Computed values

[DFT-PBEsol] clean Si(001)-2×1, band of the twist of SiH2 bonded to C and Si (one mode per cell) at the reacting site after the step Si2H6(g) → Si2H5* + H* (at the two atoms of one dimer (bare Si and bare C)), 2.4 nm² cell (remark: the product may have lower forms): harmonic wavenumber = 729 cm-1
[RPBE at r2SCAN's lattice] α-quartz SiO2 [P3_221, no. 154], F_i–N_O complex, charge 0, C1 symmetry, local vibrational mode: the only one, shared by the defect's N and F, in a phonon gap (remark: its lab check passed, but had no case like this): harmonic wavenumber = 950 cm-1